Calculated properties

At the r2SCAN with spin–orbit coupling level, holes in CaAg2V4O12 (P4/nbm) (remark: The holes are so heavy that they may hop rather than move in bands, which the calculation assumes) shows a Seebeck coefficient at 900 K and a carrier concentration of 1e+18 cm⁻³ of 803 μV/K, a Seebeck coefficient at 900 K and a carrier concentration of 1e+19 cm⁻³ of 605 μV/K, a Seebeck coefficient at 900 K and a carrier concentration of 1e+20 cm⁻³ of 406 μV/K and a Seebeck coefficient at 900 K and a carrier concentration of 1e+21 cm⁻³ of 208 μV/K.

At the r2SCAN with spin–orbit coupling level, holes in CdBeTe2 (Pmn21) shows a Seebeck coefficient at 900 K and a carrier concentration of 1e+18 cm⁻³ of 601 μV/K, a Seebeck coefficient at 900 K and a carrier concentration of 1e+19 cm⁻³ of 404 μV/K, a Seebeck coefficient at 900 K and a carrier concentration of 1e+20 cm⁻³ of 218 μV/K and a Seebeck coefficient at 900 K and a carrier concentration of 1e+21 cm⁻³ of 72 μV/K.

According to HSE06 with spin–orbit coupling, n-type carriers in KZn2(BO3)Br2 (R32) has a Seebeck coefficient at 900 K and a carrier concentration of 1e+18 cm⁻³ of -530 μV/K, a Seebeck coefficient at 900 K and a carrier concentration of 1e+19 cm⁻³ of -334 μV/K and a Seebeck coefficient at 900 K and a carrier concentration of 1e+20 cm⁻³ of -152 μV/K.

At the HSE06 with spin–orbit coupling level, valence-band holes in monoclinic BeAs<sub>2</sub> (P2<sub>1</sub>/c) shows a Seebeck coefficient at 900 K and a carrier concentration of 1e+18 cm⁻³ of 619 μV/K, a Seebeck coefficient at 900 K and a carrier concentration of 1e+19 cm⁻³ of 422 μV/K, a Seebeck coefficient at 900 K and a carrier concentration of 1e+20 cm⁻³ of 230 μV/K and a Seebeck coefficient at 900 K and a carrier concentration of 1e+21 cm⁻³ of 82 μV/K.

According to HSE06 with spin–orbit coupling, electrons in YBiO3 (Pnma) has a Seebeck coefficient at 900 K and a carrier concentration of 1e+18 cm⁻³ of -778 μV/K, a Seebeck coefficient at 900 K and a carrier concentration of 1e+19 cm⁻³ of -580 μV/K, a Seebeck coefficient at 900 K and a carrier concentration of 1e+20 cm⁻³ of -382 μV/K and a Seebeck coefficient at 900 K and a carrier concentration of 1e+21 cm⁻³ of -184 μV/K.

According to r2SCAN with spin–orbit coupling, conduction electrons in orthorhombic CsCdAuS<sub>2</sub> (Cmme) has a Seebeck coefficient at 900 K and a carrier concentration of 1e+18 cm⁻³ of -623 μV/K, a Seebeck coefficient at 900 K and a carrier concentration of 1e+19 cm⁻³ of -425 μV/K, a Seebeck coefficient at 900 K and a carrier concentration of 1e+20 cm⁻³ of -234 μV/K and a Seebeck coefficient at 900 K and a carrier concentration of 1e+21 cm⁻³ of -77 μV/K.

According to r2SCAN with spin–orbit coupling, valence-band holes in monoclinic Ag<sub>2</sub>ZrTe<sub>3</sub> (C2/m) (remark: The undoped crystal's own electrons and holes change the coefficient by 10 μV/K or more up to 10¹⁹ per cm³ at 600 K and up to 10²⁰ at 900 K, and the second set's often at heavier doping and lower temperature too. Those values hang on the gap, and on giving electrons and holes the same relaxation time. r2SCAN usually makes a gap too narrow. HSE06 gives these bands a gap of 0.77 eV) has a Seebeck coefficient at 900 K and a carrier concentration of 1e+18 cm⁻³ of 63 μV/K, a Seebeck coefficient at 900 K and a carrier concentration of 1e+19 cm⁻³ of 185 μV/K, a Seebeck coefficient at 900 K and a carrier concentration of 1e+20 cm⁻³ of 270 μV/K and a Seebeck coefficient at 900 K and a carrier concentration of 1e+21 cm⁻³ of 121 μV/K.

At the r2SCAN with spin–orbit coupling level, conduction electrons in orthorhombic KCuO<sub>2</sub> (Cmcm) (remark: The undoped crystal's own electrons and holes change the coefficient by 10 μV/K or more up to 10¹⁸ per cm³ at 900 K, and the second set's often at heavier doping and lower temperature too. Those values hang on the gap, and on giving electrons and holes the same relaxation time. r2SCAN usually makes a gap too narrow. HSE06 gives these bands a gap of 2.97 eV) shows a Seebeck coefficient at 900 K and a carrier concentration of 1e+18 cm⁻³ of -645 μV/K, a Seebeck coefficient at 900 K and a carrier concentration of 1e+19 cm⁻³ of -622 μV/K, a Seebeck coefficient at 900 K and a carrier concentration of 1e+20 cm⁻³ of -427 μV/K and a Seebeck coefficient at 900 K and a carrier concentration of 1e+21 cm⁻³ of -234 μV/K.

At the r2SCAN with spin–orbit coupling level, electrons in Mg2AsN3 (Cmc21) shows a Seebeck coefficient at 900 K and a carrier concentration of 1e+18 cm⁻³ of -481 μV/K, a Seebeck coefficient at 900 K and a carrier concentration of 1e+19 cm⁻³ of -286 μV/K and a Seebeck coefficient at 900 K and a carrier concentration of 1e+20 cm⁻³ of -117 μV/K.

According to HSE06 with spin–orbit coupling, valence-band holes in tetragonal AgIn<sub>5</sub>Se<sub>4</sub>S<sub>4</sub> (P-42m) has a Seebeck coefficient at 900 K and a carrier concentration of 1e+18 cm⁻³ of 733 μV/K, a Seebeck coefficient at 900 K and a carrier concentration of 1e+19 cm⁻³ of 550 μV/K, a Seebeck coefficient at 900 K and a carrier concentration of 1e+20 cm⁻³ of 352 μV/K and a Seebeck coefficient at 900 K and a carrier concentration of 1e+21 cm⁻³ of 152 μV/K.

According to HSE06 with spin–orbit coupling, holes in BaAgNbS4 (P21/m) has a Seebeck coefficient at 900 K and a carrier concentration of 1e+18 cm⁻³ of 761 μV/K, a Seebeck coefficient at 900 K and a carrier concentration of 1e+19 cm⁻³ of 563 μV/K, a Seebeck coefficient at 900 K and a carrier concentration of 1e+20 cm⁻³ of 366 μV/K and a Seebeck coefficient at 900 K and a carrier concentration of 1e+21 cm⁻³ of 181 μV/K.

According to HSE06 with spin–orbit coupling, valence-band holes in tetragonal ordered CaSe<sub>0.5</sub>S<sub>0.5</sub> (P4/nmm) has a Seebeck coefficient at 900 K and a carrier concentration of 1e+18 cm⁻³ of 630 μV/K, a Seebeck coefficient at 900 K and a carrier concentration of 1e+19 cm⁻³ of 433 μV/K, a Seebeck coefficient at 900 K and a carrier concentration of 1e+20 cm⁻³ of 243 μV/K and a Seebeck coefficient at 900 K and a carrier concentration of 1e+21 cm⁻³ of 95 μV/K.

At the HSE06 with spin–orbit coupling level, conduction electrons in orthorhombic Cs<sub>2</sub>S<sub>3</sub> (Cmc2<sub>1</sub>) shows a Seebeck coefficient at 900 K and a carrier concentration of 1e+18 cm⁻³ of -624 μV/K, a Seebeck coefficient at 900 K and a carrier concentration of 1e+19 cm⁻³ of -426 μV/K, a Seebeck coefficient at 900 K and a carrier concentration of 1e+20 cm⁻³ of -234 μV/K and a Seebeck coefficient at 900 K and a carrier concentration of 1e+21 cm⁻³ of -75 μV/K.

According to r2SCAN with spin–orbit coupling, conduction electrons in orthorhombic CuTaS<sub>3</sub> (Pnma) (remark: The undoped crystal's own electrons and holes change the coefficient by 10 μV/K or more up to 10¹⁹ per cm³ at 600 K and up to 10²⁰ at 900 K, and the second set's often at heavier doping and lower temperature too. Those values hang on the gap, and on giving electrons and holes the same relaxation time. r2SCAN usually makes a gap too narrow. HSE06 gives these bands a gap of 1.15 eV) has a Seebeck coefficient at 900 K and a carrier concentration of 1e+18 cm⁻³ of -47 μV/K, a Seebeck coefficient at 900 K and a carrier concentration of 1e+19 cm⁻³ of -182 μV/K, a Seebeck coefficient at 900 K and a carrier concentration of 1e+20 cm⁻³ of -324 μV/K and a Seebeck coefficient at 900 K and a carrier concentration of 1e+21 cm⁻³ of -148 μV/K.

At the r2SCAN with spin–orbit coupling level, conduction electrons in orthorhombic BaSi<sub>6</sub>N<sub>8</sub> (Imm2) shows a Seebeck coefficient at 900 K and a carrier concentration of 1e+18 cm⁻³ of -704 μV/K, a Seebeck coefficient at 900 K and a carrier concentration of 1e+19 cm⁻³ of -506 μV/K, a Seebeck coefficient at 900 K and a carrier concentration of 1e+20 cm⁻³ of -309 μV/K and a Seebeck coefficient at 900 K and a carrier concentration of 1e+21 cm⁻³ of -122 μV/K.

At the HSE06 with spin–orbit coupling level, conduction electrons in kesterite-type Cu<sub>2</sub>ZnGeSe<sub>4</sub> shows a Seebeck coefficient at 900 K and a carrier concentration of 1e+18 cm⁻³ of -483 μV/K, a Seebeck coefficient at 900 K and a carrier concentration of 1e+19 cm⁻³ of -303 μV/K and a Seebeck coefficient at 900 K and a carrier concentration of 1e+20 cm⁻³ of -167 μV/K.